First-principles data

When a nearest-neighbor V_O–La_Hf pair in ordered Hf0.5Zr0.5O2 (space group Pc, monoclinic) (polar orthorhombic phase, Hf and Zr in alternate (001) planes, charge -2, spin 1/2, on the O site with 2 Hf and 1 Zr at a mean 2.11 Å, about C1 symmetry, nucleus: Zr with 7 O at 2.04 to 2.33 Å, 6.19 Å from the atom with the most spin) is calculated with HSE06 (remark: hardly checked against measurements for such a metal; much of the isotropic part may be the PAW potential's error; the isotropic part is numerically unsure by about 3 MHz; the orbital term is left out, and may be large; the isotropic part lacks core polarization), the ⁹¹Zr hyperfine interaction tensor eigenvalue closest to zero is 0.63 MHz, the A(⁹¹Zr) principal value (middle in magnitude) is 8.46 MHz and the ⁹¹Zr principal hyperfine coupling constant of largest magnitude is 12.3 MHz.
We ran HSE06 on a nearest-neighbor Ga_Zr–Cl_O pair in monoclinic ZrO2 (charge -1, spin 1/2, on the O site with 3 Zr at a mean 2.09 Å, about C1 symmetry, nucleus: Zr with 6 O at 2.12 to 2.29 Å and 1 Cl at 2.51 Å, with the most spin) (remark: hardly checked against measurements for such a metal; this charge is never the stable one; much of the isotropic part may be the PAW potential's error; the isotropic part is numerically unsure by about 3 MHz; the orbital term is left out, and may be large; the isotropic part lacks core polarization) and found that its ⁹¹Zr hyperfine interaction tensor eigenvalue closest to zero is 36.9 MHz, its A(⁹¹Zr) principal value (middle in magnitude) is 62.8 MHz and its ⁹¹Zr principal hyperfine coupling constant of largest magnitude is 78.2 MHz.